First-principles data

crystal  case  theory  remark  (+1/-1) charge transition level above the VBM of 4H-SiC [eV]
interstitial H near the interface of SiO2 on the polar faces of 4H-SiC (model 3)  4.9 Å into the 4H-SiC from interface 1, the Si face, (0001), of 4H-SiC against SiO2, bonded to 1 C + 1 Si at charge +1, bonded to 3 Si at charge -1  DFT (r2SCAN)  one site in one model; the same calculation in HSE06 missed its lab check  1.43